Computed values

Within DFT (r2SCAN), hexagonal TiSnSe$_2$ (space group P6$_3$/mmc, No. 194) is found to have a states at the Fermi level of 0.40 per eV per atom.

Within DFT (r2SCAN), trigonal V$_4$CNS$_2$ (space group P$\bar{3}$m1, No. 164) is found to have a mean Bader charge (V) of 1.45 e, a mean Bader charge (C) of -1.76 e, a mean Bader charge (N) of -1.73 e and a mean Bader charge (S) of -1.15 e.

rhombohedral Hf$_3$Zr$_3$TiN$_8$ (space group R$\bar{3}$m, No. 166) was studied in hybrid DFT (HSE06), where its calculated band gap equals 0.00 eV.

triclinic C$_{44}$H$_{30}$N$_4$ (space group P$\bar{1}$, No. 2) was studied in r²SCAN+rVV10, where its electron effective mass equals 4.80 m_e.